| compound | symmetry | case | functional | remark | result |
|---|---|---|---|---|---|
| τ-Zr2Co21B6 | - | double counting: fixed, kelvin: 300 | r2SCAN+DMFT at 300 K with a fixed double counting | - | magnetic-ion PDOS normalized to the total DOS at the poorer DMFT gap edge (0 when the gap is absent or determined by a wide band) 0.00 % |
| Ho3CuGeS7 | No. 173 | (10-10) facet | r²SCAN | - | E_surf 0.68 J m⁻² |
| BaCd2(PO4)2 | No. 148 | - | r²SCAN | - | volume per atom 13.2 A^3/atom |
| CaBe2N2 | No. 140 | (0 0 1) facet | r²SCAN | may be polar | E_surf 2.12 J m⁻² |
| Ir3Zn2Si | No. 65 | - | r²SCAN | - | shear modulus μ 106 GPa; elastic modulus 278 GPa |
| Cs2CoF5 | No. 123 | (2 1 1) facet | r²SCAN | - | E_surf 0.28 J m⁻² |
| TeSe | P1 | - | diffusion Monte Carlo on cohesion (with LDA's fixed nodes) | - | DMC cohesive energy 2.448 eV per atom |
| V6GeP | Pm-3 | (321) surface | r²SCAN | - | E_surf 2.61 J m⁻² |
| SrCa3O4 | No. 65 | (0 2 1) facet | r²SCAN | - | E_surf 0.70 J m⁻² |
| MgBe2P2 | No. 164 | - | r²SCAN | - | mass per unit volume 2.43 g cm⁻³; energy relative to competing phases -81 meV/atom; cohesive energy per atom 3.79 eV per atom |
| Ti2VO4 | Fdd2 | - | HSE | - | magnetic moment per atom 0.14 μB per atom |
| Sc2Re2B2C | No. 12 | - | r²SCAN | - | volume per atom 12.7 A^3/atom |
| NaBaBi | No. 189 | - | r²SCAN | - | formation energy -0.98 eV per atom |
| Ni7Al3 | C2/m | - | r²SCAN | - | magnetic moment per atom 0.00 μB per atom |
| rhombohedral BiAlO3 | R3c | - | r2SCAN+rVV10 | - | bulk elastic modulus 144 GPa |
| AgMg2InTe4 | No. 121 | gap: HSE06, wavelength: 589, thickness: 500 | r2SCAN+rVV10 with independent particles and HSE06's gap, where absorption reaches 1 per μm | - | E(α = 1 μm⁻¹) 2.08 eV |
| Th4Ge3N2 | No. 12 | (1 0 0) facet | r²SCAN | - | E_surf 1.20 J m⁻² |
| CoSeO4·5H2O | No. 2 | - | r2SCAN+U | the magnetic order is undecided | magnetic moment per atom 0.14 μB per atom |
| TiCuSi | Pnma | (210) surface | r²SCAN | - | E_surf 1.78 J m⁻² |
| LiMgAs | No. 129 | - | the relaxation of a second structure type (r2SCAN+rVV10) | - | theoretical Kohn–Sham gap of the half-Heusler phase 1.71 eV |
| Na2UO4 | No. 56 | - | r²SCAN | - | bulk elastic modulus 67 GPa |
| Ta3Fe8Ga | No. 156 | - | PBEsol+DMFT at 600 K with a fixed double counting | - | magnetic-ion PDOS normalized to the total DOS at the poorer DMFT gap edge (0 when the gap is absent or determined by a wide band) 0.00 %; mean persistent Fe moment (DMFT) 0.76 μB |
| NdScO3 | Pnma | - | r²SCAN | - | shear modulus μ 88.4 GPa; elastic modulus 227 GPa |
| C20H4B2F10 | No. 2 | - | HSE06+D3 | - | formation energy -0.59 eV per atom |
| Ni5(SeO3)4Br2 | No. 2 | - | r2SCAN+U | - | bulk elastic modulus 58 GPa |
| Hg2Ge2As3P | No. 5 | (1 0 0) facet | r²SCAN | - | E_surf 0.55 J m⁻² |
| InAl2N3 | No. 36 | - | HSE | - | theoretical Eg^dir 3.51 eV |
| ThHg2Sn | I4/mmm | (001) surface | r²SCAN | - | E_surf 0.68 J m⁻² |
| NdCo12B6 | No. 166 | (10-10) facet | r²SCAN | - | work function φ 4.78 eV |
| La3Rh2In3 | No. 12 | - | r²SCAN | - | bulk elastic modulus 65 GPa |
| MgV2O2F6 | No. 1 | - | r2SCAN+U | - | formation energy -3.08 eV per atom |
| NiB | Cmcm | compare: mixture | BEEF-vdW against the same mixture relaxed again | - | formation energy from competing phases (BEEF-vdW) 4 meV/atom |